Computed values

Na$_{2}$Li$_{3}$AuO$_{4}$ (C2/m)
functional: DFT (r2SCAN)
average QTAIM atomic volume of Na: 8.5 Å3
average QTAIM atomic volume of Li: 3.3 Å3
average QTAIM atomic volume of Au: 23.4 Å3
average QTAIM atomic volume of O: 16.9 Å3

Sc$_{3}$Zn$_{4}$Ge$_{4}$ (C2/m)
functional: DFT (r2SCAN)
average QTAIM atomic volume of Sc: 12.3 Å3
average QTAIM atomic volume of Zn: 15.7 Å3
average QTAIM atomic volume of Ge: 22.9 Å3

Ni$_{2}$Zn$_{3}$Ge (Fd$\bar{3}$m)
functional: DFT (r2SCAN)
average QTAIM atomic volume of Ni: 12.2 Å3
average QTAIM atomic volume of Zn: 13.2 Å3
average QTAIM atomic volume of Ge: 13.7 Å3

Ba$_{2}$Cu$_{2}$PaS$_{5}$ (C2/m)
functional: DFT (r2SCAN)
average QTAIM atomic volume of Ba: 25.9 Å3
average QTAIM atomic volume of Cu: 13.4 Å3
average QTAIM atomic volume of Pa: 19.7 Å3
average QTAIM atomic volume of S: 27.1 Å3

cubic spinel CuRh$_{2}$O$_{4}$
functional: r²SCAN+U
average QTAIM atomic volume of Cu: 12.8 Å3
average QTAIM atomic volume of Rh: 11.4 Å3
average QTAIM atomic volume of O: 10.5 Å3

Ba$_{2}$Cu$_{2}$SbAs (P$\bar{6}$m2)
functional: r²SCAN+rVV10
average QTAIM atomic volume of Ba: 27.2 Å3
average QTAIM atomic volume of Cu: 19.5 Å3
average QTAIM atomic volume of Sb: 35.7 Å3
average QTAIM atomic volume of As: 31.3 Å3

C10H12N2O8S2 (P-1)
functional: r²SCAN+rVV10
average QTAIM atomic volume of C: 10.6 Å3
average QTAIM atomic volume of H: 5.3 Å3
average QTAIM atomic volume of O: 16.7 Å3
average QTAIM atomic volume of N: 12.7 Å3
average QTAIM atomic volume of S: 3.9 Å3

Sc$_{10}$C$_{3}$Sb$_{4}$ (I4/mmm)
functional: DFT (r2SCAN)
average QTAIM atomic volume of Sc: 11.7 Å3
average QTAIM atomic volume of C: 17.1 Å3
average QTAIM atomic volume of Sb: 40.4 Å3

Ba2Pd4SnBi3 (P-4m2)
functional: r²SCAN+rVV10
average QTAIM atomic volume of Ba: 26.8 Å3
average QTAIM atomic volume of Pd: 23.2 Å3
average QTAIM atomic volume of Sn: 25.0 Å3
average QTAIM atomic volume of Bi: 27.9 Å3

Y$_{2}$Se$_{2}$S (Immm)
functional: r²SCAN+rVV10
average QTAIM atomic volume of Y: 14.9 Å3
average QTAIM atomic volume of Se: 36.3 Å3
average QTAIM atomic volume of S: 34.4 Å3

BaCaCdBi$_{2}$ (Cmc2$_{1}$)
functional: r²SCAN+rVV10
average QTAIM atomic volume of Ba: 31.2 Å3
average QTAIM atomic volume of Ca: 15.6 Å3
average QTAIM atomic volume of Cd: 26.8 Å3
average QTAIM atomic volume of Bi: 49.2 Å3

CsTl$_{2}$SbBr$_{6}$ (R3)
functional: r²SCAN+rVV10
average QTAIM atomic volume of Cs: 39.3 Å3
average QTAIM atomic volume of Tl: 34.0 Å3
average QTAIM atomic volume of Sb: 20.8 Å3
average QTAIM atomic volume of Br: 41.5 Å3

AgInGeO$_{4}$ (I$\bar{4}$)
functional: DFT (r2SCAN)
average QTAIM atomic volume of Ag: 21.7 Å3
average QTAIM atomic volume of In: 15.3 Å3
average QTAIM atomic volume of Ge: 7.8 Å3
average QTAIM atomic volume of O: 16.7 Å3

Ti6NbZn5 (Cmmm)
functional: DFT (r2SCAN)
average QTAIM atomic volume of Ti: 12.0 Å3
average QTAIM atomic volume of Nb: 21.4 Å3
average QTAIM atomic volume of Zn: 19.0 Å3

La$_{4}$Pt$_{3}$Si (Pmm2)
functional: DFT (r2SCAN)
average QTAIM atomic volume of La: 22.6 Å3
average QTAIM atomic volume of Pt: 29.5 Å3
average QTAIM atomic volume of Si: 26.5 Å3

CsRb$_{2}$NpCl$_{6}$ (P2$_{1}$/c)
functional: r²SCAN+U
average QTAIM atomic volume of Cs: 39.1 Å3
average QTAIM atomic volume of Rb: 29.9 Å3
average QTAIM atomic volume of Np: 21.1 Å3
average QTAIM atomic volume of Cl: 38.2 Å3